Computed values

compound, symmetry, system, theory, E_vac − EF [eV]
LaYTe6, Amm2, "two-dimensional (2D) nanosheet, 1L nanosheet", PBE+D3(BJ), 4.9